Simulation summary

compound & symmetry & theory & result \\
\hline
monoclinic CsPd$_4$Sb$_4$ & P2/m & r2SCAN+rVV10 & formation energy -0.3 eV atom⁻¹ \\
orthorhombic Ni$_4$GeP & Pmc2$_1$ & r²SCAN & mass per unit volume 8.17 g/cc; energy above the convex hull of competing phases 49 meV atom⁻¹; crystal binding energy relative to isolated atoms 4.68 eV atom⁻¹; density of states at the Fermi level 0.58 per eV per atom \\